Within hybrid DFT (HSE06), BaCd2Sb2 (space group P-3m1) is found to have a calculated minimum direct energy gap of 0.49 eV.